Calculated properties

cubic CoNi7 (Fm-3m, No. 225) was studied in PBEsol+DMFT, where its highest long-lived on-site d-electron moment in the paramagnetic (PM) phase equals 1.342 μ_B, its maximum short-time (τ = 0) d-shell moment equals 1.778 μ_B and its quasiparticle mass renormalization equals 2.507. A neutral aluminum monovacancy (V_Al) in rhombohedral FeAlF6 (R-3, No. 148) (32-atom cell) was studied in PBEsol+DMFT, where its highest long-lived on-site d-electron moment in the paramagnetic (PM) phase equals 4.798 μ_B and its maximum short-time (τ = 0) d-shell moment equals 4.816 μ_B. A neutral Au vacancy in Zr2PdAu (P4/mmm) (32-atom cell) was studied in PBEsol+DMFT, where its highest long-lived on-site d-electron moment in the paramagnetic (PM) phase equals 0.000 μ_B and its maximum short-time (τ = 0) d-shell moment equals 0.776 μ_B. Within PBEsol+DMFT, orthorhombic La2RhCo3As4 (C222, No. 21) is found to have a highest long-lived on-site d-electron moment in the paramagnetic (PM) phase of 0.682 μ_B and a maximum short-time (τ = 0) d-shell moment of 1.535 μ_B. Within PBEsol+DMFT, 1T-niobium diselenide is found to have a highest long-lived on-site d-electron moment in the paramagnetic (PM) phase of 0.170 μ_B and a maximum short-time (τ = 0) d-shell moment of 1.708 μ_B. A neutral oxygen monovacancy (V_O) (next to 2 Cr) in orthorhombic WCr2BiO8 (Cmmm, No. 65) (24-atom cell) was studied in PBEsol+DMFT, where its highest long-lived on-site d-electron moment in the paramagnetic (PM) phase equals 2.897 μ_B and its maximum short-time (τ = 0) d-shell moment equals 3.059 μ_B. A manganese atom occupying a vanadium lattice site (Mn_V) in hexagonal CaVB4 (P6/mmm, No. 191) (1 in 4) was studied in PBEsol+DMFT, where its highest long-lived on-site d-electron moment in the paramagnetic (PM) phase equals 0.558 μ_B and its maximum short-time (τ = 0) d-shell moment equals 2.073 μ_B. tetragonal Fe5Al3B2 (P4/mbm, No. 127) was studied in PBEsol+DMFT, where its highest long-lived on-site d-electron moment in the paramagnetic (PM) phase equals 0.689 μ_B and its maximum short-time (τ = 0) d-shell moment equals 1.764 μ_B. A neutral oxygen monovacancy (V_O) (site 2 of 5) in monoclinic Y6TaNbO14 (C2/m, No. 12) (44-atom cell) was studied in PBEsol+DMFT, where its highest long-lived on-site d-electron moment in the paramagnetic (PM) phase equals 0.000 μ_B and its maximum short-time (τ = 0) d-shell moment equals 1.392 μ_B. Within PBEsol+DMFT, a neutral B-on-P antisite in LaCo2BP (I4mm) (25-atom cell) is found to have a highest long-lived on-site d-electron moment in the paramagnetic (PM) phase of 0.135 μ_B and a maximum short-time (τ = 0) d-shell moment of 1.414 μ_B. Within PBEsol+DMFT, an aluminum atom occupying an iron lattice site (Al_Fe) (next to 8 Fe) in tetragonal Fe6Co2PtNi (P4mm, No. 99) (16.7% Al) is found to have a highest long-lived on-site d-electron moment in the paramagnetic (PM) phase of 2.490 μ_B and a maximum short-time (τ = 0) d-shell moment of 2.739 μ_B. A hafnium atom occupying a niobium lattice site (Hf_Nb) (4-fold site) in tetragonal Ba2Nb5O9 (P4/mmm, No. 123) (20% Hf) was studied in PBEsol+DMFT, where its highest long-lived on-site d-electron moment in the paramagnetic (PM) phase equals 0.194 μ_B and its maximum short-time (τ = 0) d-shell moment equals 1.552 μ_B.